Calculated properties

Zr5Bi3As (P63/mcm, #193) by GGA-PBE → electronic density of states near the Fermi level (within about 0.4 eV) 0.616 states/eV per atom
Mo3ReS5TeSe2 (Pm, #6) by LDA → electronic density of states near the Fermi level (within about 0.4 eV) 0.281 states/eV per atom
cubic Laves phase MgZn2, Hf_Mg center, 1-in-8 replacement by PW91 → electronic density of states near the Fermi level (within about 0.4 eV) 0.313 states/eV per atom
GeSiCSn (P3m1, #156) by LAK → electronic density of states near the Fermi level (within about 0.4 eV) 0.035 states/eV per atom